Simulation summary

Crystal  Space group  Case  Method  Remark  Result
Al4P2AsSb  No. 160  Si dopant on a Sb site (Si_Sb), substitution level 1/4  MACE-MPA-0 (machine-learned potential)  -  substitution energy 0.60 eV
BiSb3  No. 160  (11-20) surface, 8.7 Å thick  PET-OMAD-S (machine-learned potential)  -  surface energy per unit area 0.36 J m-2
TiNbO4  No. 14  -  DFT (PBE)  -  volume 11.4 Å³ per atom
HfZr2CN2  No. 71  (001) surface, 9.8 Å thick  MACE-MPA-0 (machine-learned potential)  -  surface energy per unit area 2.15 J m-2
ZrTi2  No. 187  Ta dopant on a Zr site (Ta_Zr), substitution level 1/12  rev-vdW-DF2  doubtful: it includes the strain energy of another functional's geometry  substitution energy 0.19 eV
In3Ga3Sb2As4  No. 8  (010) surface, 12.8 Å thick  DFT (r2SCAN)  -  average nearest-neighbor distance ⟨dNN⟩ 2.539 Å; separation of the film's two opposite outermost atomic planes 11.55 Å; shortest interatomic distance 2.445 Å
RuCu2Al6  P-3m1  neutral Al-on-Cu antisite, 36-atom cell, from the pure elements  PET-MAD-S 1.6 (machine-learned potential)  -  E_f 0.81 eV
CoNiSi  No. 216  (110) surface, 3.8 Å thick  DFT (PBEsol)  -  N(E) within ~0.2 eV of EF 1.647 states/eV per atom; spin polarization around the Fermi energy -52.67 %; largest atomic spin magnetic moment 1.186 μB